Formula & Case & Theory & Remark & Zn 1s BE shift (initial state only) vs. mean Zn BE of the defect-free film [eV] & Initial-state Zn 1s core-level binding energy shift relative to the same atom in the defect-free structure [eV] \\
\hline
InGaZnO$_4$ in a low-density amorphous state at 4.75 g/cm³ & Zn atom (bonded to 4 O; 3.09 Å from the defect) at interstitial H (charge -1; as a hydroxyl; nearest metals Ga at 2.4 Å, In at 2.5 Å, Zn at 2.7 Å, In at 2.9 Å and In at 3.0 Å) & DFT-r2SCAN & not checked against measurements; a learned potential made the glass; metals trap two of the electrons, and in HSE06 such forms are almost never as stable as charge +1; without the cell's charged background, about 0.2 eV higher per unit of positive charge; with the core hole its sign may differ & -0.54 & -0.67 \\